RhAg$_2$Zn$_5$(100) surface [I4/mmm] (9.8 Å film) was studied in N12, where its electronic density of states near the Fermi level (within about 0.2 eV) equals 0.266 states/eV per atom.
Within HSE06, Ti$_6$CN$_2$(001) surface [P4$_2$/mnm] (9.1 Å film) is found to have an electronic density of states near the Fermi level (within about 0.2 eV) of 0.489 states/eV per atom.
Within PBEsol, Ir$_8$Ni [I4/mmm] is found to have an electronic density of states near the Fermi level (within about 0.2 eV) of 1.090 states/eV per atom.
A slab model of the (110) surface of MgNbCo$_2$ (about 9 Å thick) was studied in r2SCAN, where its electronic density of states near the Fermi level (within about 0.2 eV) equals 0.723 states/eV per atom, its DOS spin polarization near E$_F$ equals -12.00 % and its highest spin magnetic moment among all atomic sites equals 1.127 μ_B.
Within HSE06, RbO$_2$F$_2$(100) surface [C2/m] (10.0 Å film) is found to have an electronic density of states near the Fermi level (within about 0.2 eV) of 0.490 states/eV per atom.
Within HSE06, Sc$_4$ZnC$_2$Bi [P-6m2] is found to have an electronic density of states near the Fermi level (within about 0.2 eV) of 0.381 states/eV per atom.
hexagonal MgB$_2$(10-11) surface (6.3 Å film) was studied in LDA, where its electronic density of states near the Fermi level (within about 0.2 eV) equals 0.380 states/eV per atom.
Within r2SCAN, the (110) surface of NbW [Amm2] (7.8 Å film) is found to have an electronic density of states near the Fermi level (within about 0.2 eV) of 0.875 states/eV per atom.
CrIr$_2$ [P-62m] was studied in TM, where its electronic density of states near the Fermi level (within about 0.2 eV) equals 0.950 states/eV per atom.
Nb$_2$Co$_2$In [P4/mbm] was studied in r2SCAN, where its electronic density of states near the Fermi level (within about 0.2 eV) equals 0.704 states/eV per atom.
Within PBEsol, NiTi(001) surface [P2$_1$/m] (13.9 Å film) is found to have an electronic density of states near the Fermi level (within about 0.2 eV) of 0.803 states/eV per atom.
A slab model of the (001) surface of TaNb$_2$ (about 10 Å thick) was studied in HSE12, where its electronic density of states near the Fermi level (within about 0.2 eV) equals 0.571 states/eV per atom.
ZrNb$_2$Mo [P4/mmm] was studied in r2SCAN+SOC, where its electronic density of states near the Fermi level (within about 0.2 eV) equals 1.169 states/eV per atom and its Fermi-surface average of v$_F$ equals 4.297 10⁵ m/s.
The (010) surface of Zr2Ti3Ge4 [P21/c] (3.4 Å film) was studied in r2SCAN+D3(BJ)-ATM, where its electronic density of states near the Fermi level (within about 0.2 eV) equals 1.049 states/eV per atom.
Within HISS, TaMo$_6$(100) surface [I4/mmm] (4.7 Å film) is found to have an electronic density of states near the Fermi level (within about 0.2 eV) of 0.651 states/eV per atom.
The (10-10) surface of MgYAl4 [P-3m1] (4.8 Å film) was studied in GAM (remark: doubtful), where its electronic density of states near the Fermi level (within about 0.2 eV) equals 0.529 states/eV per atom.
Within BEEF-vdW, YPdBC [P4/nmm] is found to have an electronic density of states near the Fermi level (within about 0.2 eV) of 0.209 states/eV per atom.
YRh$_2$Zn$_4$(100) surface [P4$_2$/mnm] (7.4 Å film) was studied in r2SCAN+SOC (remark: doubtful), where its electronic density of states near the Fermi level (within about 0.2 eV) equals 0.386 states/eV per atom.
Within HSE06, a slab model of the (110) surface of YPdNiIn (about 9 Å thick, with Sn for the outermost In) is found to have an electronic density of states near the Fermi level (within about 0.2 eV) of 0.420 states/eV per atom.
Within LDA, ZrCoCu$_2$ [I4/mmm] is found to have an electronic density of states near the Fermi level (within about 0.2 eV) of 0.346 states/eV per atom and a Fermi-surface average of v$_F$ of 4.560 10⁵ m/s.
Within HSE06, FeCoNi$_3$(001) surface [Cmcm] (3.5 Å film) (remark: doubtful: the cells may be in different spin or electronic states, so their differences needn't come from the stated change) is found to have an electronic density of states near the Fermi level (within about 0.2 eV) of 0.184 states/eV per atom, a DOS spin polarization near E$_F$ of 10.88 % and a highest spin magnetic moment among all atomic sites of 3.365 μ_B.
The (110) surface of Sc4TiAs5 [I4/m] (11.9 Å film) was studied in SCAN+rVV10, where its electronic density of states near the Fermi level (within about 0.2 eV) equals 0.292 states/eV per atom.
LaPtAuAl$_2$(100) surface [P4/nmm] (8.7 Å film) was studied in LDA, where its electronic density of states near the Fermi level (within about 0.2 eV) equals 0.649 states/eV per atom.
Ti$_6$CoCu$_5$(010) surface [Cmm2] (12.9 Å film) was studied in LDA, where its electronic density of states near the Fermi level (within about 0.2 eV) equals 0.724 states/eV per atom.